At the r2SCAN level, the orthorhombic Sc$_{2}$Mg$_{5}$In (011) surface (Amm2, no. 38) shows a surface energy of 0.9 J/m2.